Computed values

At the PBEsol ΔSCF on HSE06 geometries level, an added F atom (bonded to 2 Hf at 2.11 Å with an angle of 139°; 5.5 Å into the amorphous HfO2 from the interface) at an O vacancy with added F (charge +1; 5.5 Å into the amorphous HfO2 from the interface) in a stack of all-amorphous HfO2-on-In2O3 stack (remark: atoms' shifts narrowly missed their lab check; one small model of the interface) shows a F 1s peak position (binding energy, amorphous In2O3 VBM at zero, calibrated to one experimental peak) of 684.22 eV.

According to PBEsol ΔSCF on r2SCAN+rVV10 geometries, an F atom (bonded to Si, and to Ta of the surface; one of 3 alike) of intact adsorbed SiF4 on TaN(100) (cubic, clean, distorted) (coverage = 0.65/nm2) (remark: its lab check passed, but had no case like this; the thin slab distorts; the surface is metastable, as it has a lower form; partly dissociated, with a bond stretched by over 18%; the slab is probably too thin, so it may be 0.4 eV off) has a binding energy of the F 1s photoemission line (zero at the Fermi level, calibrated using one measured line) of 685.79 eV.

According to r2SCAN ΔSCF on r2SCAN+rVV10 geometries, a surface F atom (bonded to Hf; 0.5 Å below the adsorbate-free surface's top heavy atom) beside intact adsorbed CF3COOH on fluorinated (-111) face of monoclinic-phase HfO2 carrying 18.3 fluorine atoms per square nanometer (coverage = 0.76/nm2) (remark: its lab check passed, but had no case like this; the surface is metastable, as it has a lower form; a bond of the surface opens) has a BE(F 1s) relative to E_vac of the surface prior to adsorption (single-line experimental calibration) of 691.15 eV.

At the r2SCAN ΔSCF on r2SCAN+rVV10 geometries level, an F atom (bonded to W; F-W 1.80 Å; one of 3 alike) of intact adsorbed WF6 on AlN (0001) face with adsorbed fluorine (F/top-layer Al atomic ratio = 0.75) (coverage = 1.00/nm2) (remark: its lab check passed, but had no case like this; the slab has an unscreened polarization field; the slab's own field lowers the top's lines by roughly 0.55 eV against the substrate's; a bond of the surface opens; less sure, as electrons probably drifted into a level that the hole pulls down) shows a BE(F 1s) relative to E_vac of the surface prior to adsorption (single-line experimental calibration) of 693.29 eV.